DFT results

| Compound | Symmetry | Theory | Remark | Mixing energy relative to Mo3Ir and Mo3Pt in the Pm-3n structure [meV/atom] |
|---|---|---|---|---|
| Mo6IrPt | Pm-3 | r²SCAN+rVV10 | doubtful: it includes the strain energy of another functional's geometry | 9.717 |